Calculated properties

K3SbSe3 [P213, #198] / AMSET without the carriers' screening of phonons (r2SCAN's bands fitted to HSE06's, with spin-orbit coupling) / hole mobility at 600 K (AMSET) 0.0 cm² V⁻¹ s⁻¹ / p-type PF_max (AMSET, 600 K) 0.6 μW/(cm K²) / p-type Seebeck coefficient S (10¹⁹ cm⁻³, 600 K, AMSET) 578 μV/K / peak p-type ZT at 600 K with an assumed lattice thermal conductivity 0.04 / AMSET-calculated p-type mobility at 600 K along the axis with the second-highest mobility 0.0 cm² V⁻¹ s⁻¹ / intrinsic hole–polar-phonon scattering rate at 600 K 842.9 per ps
Hg(OH)F [P212121] / AMSET without the carriers' screening of phonons (r2SCAN's bands fitted to HSE06's, with spin-orbit coupling) / hole mobility at 600 K (AMSET) 1 cm² V⁻¹ s⁻¹ / p-type PF_max (AMSET, 600 K) 2.0 μW/(cm K²) / p-type Seebeck coefficient S (10¹⁹ cm⁻³, 600 K, AMSET) 531 μV/K / peak p-type ZT at 600 K with an assumed lattice thermal conductivity 0.11 / AMSET-calculated p-type mobility at 600 K along the axis with the second-highest mobility 0.0 cm² V⁻¹ s⁻¹ / intrinsic hole–polar-phonon scattering rate at 600 K 995.7 per ps
ZrSnSe4 [Imm2, #44], temperature: 600, bands: hse06, carriers: holes, doping: 19 / AMSET without the carriers' screening of phonons (r2SCAN's bands fitted to HSE06's, with spin-orbit coupling) / hole mobility at 600 K (AMSET) 12 cm² V⁻¹ s⁻¹ / AMSET-calculated p-type mobility at 600 K along the axis with the second-highest mobility 15 cm² V⁻¹ s⁻¹ / polar optical phonon (POP) fraction of intrinsic hole scattering at 600 K 92 % / intrinsic hole–polar-phonon scattering rate at 600 K 206.2 per ps / AMSET-calculated mobility at 600 K for a hole concentration of 10¹⁹ cm⁻³ 11 cm² V⁻¹ s⁻¹ / AMSET electrical conductivity at 600 K for a hole concentration of 10¹⁹ cm⁻³ 17 S/cm
10H-SiC [P3m1, #156] / AMSET without the carriers' screening of phonons (r2SCAN's bands fitted to HSE06's, with spin-orbit coupling) / hole mobility at 600 K (AMSET) 37 cm² V⁻¹ s⁻¹ / p-type PF_max (AMSET, 600 K) 18.2 μW/(cm K²) / p-type Seebeck coefficient S (10¹⁹ cm⁻³, 600 K, AMSET) 454 μV/K / peak p-type ZT at 600 K with an assumed lattice thermal conductivity 0.75 / AMSET-calculated p-type mobility at 600 K along the axis with the second-highest mobility 47 cm² V⁻¹ s⁻¹ / intrinsic hole–polar-phonon scattering rate at 600 K 24.0 per ps
ZnIn3AsSe4 [P1, #1] / AMSET without the carriers' screening of phonons (r2SCAN's bands fitted to HSE06's, with spin-orbit coupling) / hole mobility at 600 K (AMSET) 17 cm² V⁻¹ s⁻¹ / p-type PF_max (AMSET, 600 K) 11.5 μW/(cm K²) / p-type Seebeck coefficient S (10¹⁹ cm⁻³, 600 K, AMSET) 404 μV/K / peak p-type ZT at 600 K with an assumed lattice thermal conductivity 0.48 / AMSET-calculated p-type mobility at 600 K along the axis with the second-highest mobility 14 cm² V⁻¹ s⁻¹ / intrinsic hole–polar-phonon scattering rate at 600 K 131.2 per ps
Sc2TeSe2 [Immm, #71] / AMSET without the carriers' screening of phonons (r2SCAN's bands fitted to HSE06's, with spin-orbit coupling) / hole mobility at 600 K (AMSET) 45 cm² V⁻¹ s⁻¹ / p-type PF_max (AMSET, 600 K) 5.7 μW/(cm K²) / p-type Seebeck coefficient S (10¹⁹ cm⁻³, 600 K, AMSET) 238 μV/K / peak p-type ZT at 600 K with an assumed lattice thermal conductivity 0.22 / AMSET-calculated p-type mobility at 600 K along the axis with the second-highest mobility 31 cm² V⁻¹ s⁻¹ / intrinsic hole–polar-phonon scattering rate at 600 K 115.1 per ps
Ca3SbN [Pm-3m, #221] / AMSET without the carriers' screening of phonons (r2SCAN's bands fitted to HSE06's, with spin-orbit coupling) / hole mobility at 600 K (AMSET) 51 cm² V⁻¹ s⁻¹ / p-type PF_max (AMSET, 600 K) 5.7 μW/(cm K²) / p-type Seebeck coefficient S (10¹⁹ cm⁻³, 600 K, AMSET) 249 μV/K / peak p-type ZT at 600 K with an assumed lattice thermal conductivity 0.27 / AMSET-calculated p-type mobility at 600 K along the axis with the second-highest mobility 51 cm² V⁻¹ s⁻¹ / intrinsic hole–polar-phonon scattering rate at 600 K 117.9 per ps
Ga2Te2Se [Cc, #9] / AMSET without the carriers' screening of phonons (r2SCAN's bands fitted to HSE06's, with spin-orbit coupling) / hole mobility at 600 K (AMSET) 23 cm² V⁻¹ s⁻¹ / p-type PF_max (AMSET, 600 K) 9.7 μW/(cm K²) / p-type Seebeck coefficient S (10¹⁹ cm⁻³, 600 K, AMSET) 350 μV/K / peak p-type ZT at 600 K with an assumed lattice thermal conductivity 0.39 / AMSET-calculated p-type mobility at 600 K along the axis with the second-highest mobility 25 cm² V⁻¹ s⁻¹ / intrinsic hole–polar-phonon scattering rate at 600 K 113.6 per ps
KSi [I41/acd, #142] / AMSET without the carriers' screening of phonons (r2SCAN's bands fitted to HSE06's, with spin-orbit coupling) / hole mobility at 600 K (AMSET) 2 cm² V⁻¹ s⁻¹ / p-type PF_max (AMSET, 600 K) 1.2 μW/(cm K²) / p-type Seebeck coefficient S (10¹⁹ cm⁻³, 600 K, AMSET) 424 μV/K / peak p-type ZT at 600 K with an assumed lattice thermal conductivity 0.07 / AMSET-calculated p-type mobility at 600 K along the axis with the second-highest mobility 2 cm² V⁻¹ s⁻¹ / intrinsic hole–polar-phonon scattering rate at 600 K 427.5 per ps
Mg3HgTe4 [I-42m, #121], temperature: 600, bands: hse06, carriers: holes, doping: 19 / AMSET without the carriers' screening of phonons (r2SCAN's bands fitted to HSE06's, with spin-orbit coupling) / hole mobility at 600 K (AMSET) 9 cm² V⁻¹ s⁻¹ / AMSET-calculated p-type mobility at 600 K along the axis with the second-highest mobility 9 cm² V⁻¹ s⁻¹ / polar optical phonon (POP) fraction of intrinsic hole scattering at 600 K 95 % / intrinsic hole–polar-phonon scattering rate at 600 K 218.7 per ps / AMSET-calculated mobility at 600 K for a hole concentration of 10¹⁹ cm⁻³ 9 cm² V⁻¹ s⁻¹ / AMSET electrical conductivity at 600 K for a hole concentration of 10¹⁹ cm⁻³ 14 S/cm
AgScSe2 [P212121, #19] / AMSET without the carriers' screening of phonons (r2SCAN's bands fitted to HSE06's, with spin-orbit coupling) / hole mobility at 600 K (AMSET) 14 cm² V⁻¹ s⁻¹ / p-type PF_max (AMSET, 600 K) 4.3 μW/(cm K²) / p-type Seebeck coefficient S (10¹⁹ cm⁻³, 600 K, AMSET) 324 μV/K / peak p-type ZT at 600 K with an assumed lattice thermal conductivity 0.21 / AMSET-calculated p-type mobility at 600 K along the axis with the second-highest mobility 12 cm² V⁻¹ s⁻¹ / intrinsic hole–polar-phonon scattering rate at 600 K 188.6 per ps
ZnInGaTe4 [I-4] / AMSET without the carriers' screening of phonons (r2SCAN's bands fitted to HSE06's, with spin-orbit coupling) / hole mobility at 600 K (AMSET) 35 cm² V⁻¹ s⁻¹ / p-type PF_max (AMSET, 600 K) 14.6 μW/(cm K²) / p-type Seebeck coefficient S (10¹⁹ cm⁻³, 600 K, AMSET) 368 μV/K / peak p-type ZT at 600 K with an assumed lattice thermal conductivity 0.59 / AMSET-calculated p-type mobility at 600 K along the axis with the second-highest mobility 35 cm² V⁻¹ s⁻¹ / intrinsic hole–polar-phonon scattering rate at 600 K 82.3 per ps
MgZnS2 [I-42d, #122], temperature: 600, bands: hse06, carriers: holes, doping: 19 / AMSET without the carriers' screening of phonons (r2SCAN's bands fitted to HSE06's, with spin-orbit coupling) / hole mobility at 600 K (AMSET) 5 cm² V⁻¹ s⁻¹ / AMSET-calculated p-type mobility at 600 K along the axis with the second-highest mobility 5 cm² V⁻¹ s⁻¹ / polar optical phonon (POP) fraction of intrinsic hole scattering at 600 K 92 % / intrinsic hole–polar-phonon scattering rate at 600 K 268.7 per ps / AMSET-calculated mobility at 600 K for a hole concentration of 10¹⁹ cm⁻³ 4 cm² V⁻¹ s⁻¹ / AMSET electrical conductivity at 600 K for a hole concentration of 10¹⁹ cm⁻³ 7 S/cm
NaZn2GaTe4 [I-42m, #121] / AMSET without the carriers' screening of phonons (r2SCAN's bands fitted to HSE06's, with spin-orbit coupling) / hole mobility at 600 K (AMSET) 16 cm² V⁻¹ s⁻¹ / p-type PF_max (AMSET, 600 K) 10.4 μW/(cm K²) / p-type Seebeck coefficient S (10¹⁹ cm⁻³, 600 K, AMSET) 400 μV/K / peak p-type ZT at 600 K with an assumed lattice thermal conductivity 0.46 / AMSET-calculated p-type mobility at 600 K along the axis with the second-highest mobility 16 cm² V⁻¹ s⁻¹ / intrinsic hole–polar-phonon scattering rate at 600 K 136.0 per ps
Nb2Se9 [P-1, #2] / AMSET without the carriers' screening of phonons (r2SCAN's bands fitted to HSE06's, with spin-orbit coupling) / hole mobility at 600 K (AMSET) 1 cm² V⁻¹ s⁻¹ / p-type PF_max (AMSET, 600 K) 1.5 μW/(cm K²) / p-type Seebeck coefficient S (10¹⁹ cm⁻³, 600 K, AMSET) 527 μV/K / peak p-type ZT at 600 K with an assumed lattice thermal conductivity 0.09 / AMSET-calculated p-type mobility at 600 K along the axis with the second-highest mobility 1 cm² V⁻¹ s⁻¹ / intrinsic hole–polar-phonon scattering rate at 600 K 454.6 per ps
chalcopyrite CuAlS2 [I-42d] / AMSET without the carriers' screening of phonons (r2SCAN's bands fitted to HSE06's, with spin-orbit coupling) / hole mobility at 600 K (AMSET) 7 cm² V⁻¹ s⁻¹ / p-type PF_max (AMSET, 600 K) 13.9 μW/(cm K²) / p-type Seebeck coefficient S (10¹⁹ cm⁻³, 600 K, AMSET) 502 μV/K / peak p-type ZT at 600 K with an assumed lattice thermal conductivity 0.50 / AMSET-calculated p-type mobility at 600 K along the axis with the second-highest mobility 6 cm² V⁻¹ s⁻¹ / intrinsic hole–polar-phonon scattering rate at 600 K 136.6 per ps
Cd4ZnSe5 [R3m, #160] / AMSET without the carriers' screening of phonons (r2SCAN's bands fitted to HSE06's, with spin-orbit coupling) / hole mobility at 600 K (AMSET) 10 cm² V⁻¹ s⁻¹ / p-type PF_max (AMSET, 600 K) 6.8 μW/(cm K²) / p-type Seebeck coefficient S (10¹⁹ cm⁻³, 600 K, AMSET) 382 μV/K / peak p-type ZT at 600 K with an assumed lattice thermal conductivity 0.27 / AMSET-calculated p-type mobility at 600 K along the axis with the second-highest mobility 14 cm² V⁻¹ s⁻¹ / intrinsic hole–polar-phonon scattering rate at 600 K 171.1 per ps
SiTeS [P-1], temperature: 600, bands: hse06, carriers: holes, doping: 19 / AMSET without the carriers' screening of phonons (r2SCAN's bands fitted to HSE06's, with spin-orbit coupling) / hole mobility at 600 K (AMSET) 4 cm² V⁻¹ s⁻¹ / AMSET-calculated p-type mobility at 600 K along the axis with the second-highest mobility 4 cm² V⁻¹ s⁻¹ / polar optical phonon (POP) fraction of intrinsic hole scattering at 600 K 65 % / intrinsic hole–polar-phonon scattering rate at 600 K 129.5 per ps / AMSET-calculated mobility at 600 K for a hole concentration of 10¹⁹ cm⁻³ 2 cm² V⁻¹ s⁻¹ / AMSET electrical conductivity at 600 K for a hole concentration of 10¹⁹ cm⁻³ 4 S/cm